First-principles data

formula, symmetry, case, functional, remark, result
gas-phase dissociation MoOCl(OtBu) → MoOCl + OtBu, -, -, B2GP-PLYP-D3(BJ)//ωB97X-D3(BJ), not checked against measurements, D_0 4.43 eV
amorphous In2O3 (a-In2O3), -, "10 O atoms (those within 4 Å of the defect) at interstitial H (charge -1; as H on metal; nearest metals In at 1.8 Å, In at 2.0 Å, In at 2.8 Å, In at 3.2 Å and In at 3.3 Å)", r2SCAN, "not checked against measurements; a learned potential made the glass; usually not the lowest form at this charge; without the cell's charged background, about 0.2 eV higher per unit of positive charge", "mean O 1s binding energy shift in the initial-state approximation, relative to the same atoms without the defect -0.15 eV"
amorphous In-Ga-Zn-O (In:Ga:Zn = 1:1:4), -, "O atom (bonded to 1 In and 3 Zn; 2.96 Å from the defect) at interstitial H (charge -1; as a hydroxyl; nearest metals Ga at 2.5 Å, In at 2.5 Å, In at 2.6 Å, In at 2.7 Å and Zn at 2.8 Å)", r2SCAN, "such values missed their lab check; a learned potential made the glass; it may ionize in a larger cell; metals trap two of the electrons, and in HSE06 such forms are almost never as stable as charge +1; includes a lasting rearrangement of the glass; the sign means little, as η is near 1", C_Q(¹⁷O) 1.20 MHz; η (EFG) 0.99
helium–niobium neutral-atom pair in isolation, -, "pair energy minus the sum of the isolated-atom energies, lowest state found", scalar-relativistic r²SCAN, not checked against measurements, energy relative to the separated atoms at R = 0.7 Å 74.98 eV; energy relative to the separated atoms at R = 0.8 Å 47.56 eV; energy relative to the separated atoms at R = 0.9 Å 30.79 eV; energy relative to the separated atoms at R = 1 Å 19.97 eV; energy relative to the separated atoms at R = 1.1 Å 12.81 eV; energy relative to the separated atoms at R = 1.2 Å 8.076 eV
ligand-exchange channel leading from Si(CH3)3(N(CH3)2) + AlH3 to SiH(CH3)2(N(CH3)2) + AlH2(CH3) in the gas phase, -, -, transition-state theory with Eckart tunneling on r²SCAN-D4//ωB97X-D3(BJ), not checked against measurements, "log10 k at 100 °C (high-pressure limit, k in cm³ molecule⁻¹ s⁻¹) -24.2; log10 k at 200 °C (high-pressure limit, k in cm³ molecule⁻¹ s⁻¹) -22.4; log10 k at 300 °C (high-pressure limit, k in cm³ molecule⁻¹ s⁻¹) -21.1; log10 k at 400 °C (high-pressure limit, k in cm³ molecule⁻¹ s⁻¹) -20.2"
C interstitial at the asymmetric Σ75 (3 -4 0)/(2 -11 10) grain boundary in bcc W (52.2°), -, "site ranked 70 of 135 by stability with a machine-learned interatomic potential (1 = most stable), 0.66 solute atoms/nm²", PBEsol + Landauer transport, the same calculation in r2SCAN missed its lab check on pure metals' clean boundaries, "additional specific resistance due to the solute 0.080 fΩ m²; RA 1.55 fΩ m²; mean electron reflectivity seen from the (3 -4 0) grain 57.8 %; mean electron reflectivity seen from the (2 -11 10) grain 58.4 %; area-normalised Landauer conductance, G/A 0.3743 ×10¹⁵ S/m²"
"H/Si(001)-(2×1), H-covered everywhere but the reaction site", -, "reaction Si2H6(g) → SiH3* + SiH3* (dissociative adsorption; SiH3 goes to the Si atom and SiH3 to the Ga atom) at the two atoms of one dimer (bare Si and bare Ga), 2.36 nm² supercell", r²SCAN+rVV10, this method missed its lab check on barriers, Ea (relative to the adsorbed state) 0.50 eV; transition state energy with respect to the isolated reactants 0.05 eV; backward reaction barrier 1.31 eV; effective energy barrier (largest climb from any state to any later state on the path) 0.50 eV
β-Si3N4(0001) surface terminated with 6.0 NH2 and 6.0 NH per nm², -, "band of the N-H stretch of weakly hydrogen-bonded NH bonded to two Si (2 modes per cell) at the reacting site before the step Mo(CO)6 → Mo(CO)5* + CO, 1.5 nm² surface cell", rev-vdW-DF2, -, ⟨d⟩ of the stretching bonds 1.032 angstrom
restructured amorphous InGaZnO4 surface bearing OH groups following uptake of 3.4 HCl per nm², -, 1.16 nm² supercell, r²SCAN+rVV10, "a rebuilt layer, which a real surface needn't reach; from a provisional projection; one patch of a glass that a learned potential made", "mean ICOHP of the intact back bonds to Ga, Zn before the modification (surface O bonded to 1 H of the added atoms) -5.64 eV; mean ICOHP of the intact back bonds to Ga, Zn after the modification (surface O bonded to 1 H of the added atoms) -4.09 eV"
nitrided SiO2/4H-SiC (polar faces), -, "C atom (bonded to 1 C at 1.67 Å and 3 Si at 1.89 to 1.92 Å; 0.0 Å from the defect's centre; at the interface at the Si face (0001) of 4H-SiC) at a C dangling bond (backed by three Si, a C adatom over a second-layer C) (charge +1; at the interface at the Si face (0001) of 4H-SiC) in a stack", HSE06, one small model of the interface, ground-state C partial charge from intrinsic atomic orbitals -0.65 e
AlN, P63mc, "ordered alloy with Be on 1 of 8 Al sites, wurtzite structure, neutral Al7BeN8 cell of symmetry P3m1, in shear on (10-10) along [-12-10], other stresses relaxed", RPBE, -, true stress in shear at 1.4% strain 1.22 GPa; true stress in shear at 3.5% strain 3.10 GPa; true stress in shear at 7% strain 6.31 GPa; true stress in shear at 10.5% strain 9.28 GPa; true stress in shear at 14% strain 11.8 GPa; true stress in shear at 17.5% strain 13.9 GPa
gas-phase dissociative electron attachment e⁻ + GeEt3 → GeEt2⁻ + C2H5, -, -, ωB97M-V//ωB97X-D3(BJ), not checked against measurements, minimum energy thermochemically required for the reaction at 0 K 1.31 eV